Computed values

DFT (PBEsol) run on half-Heusler TaIrSn finished: cell volume per atom = 20 Å3/atom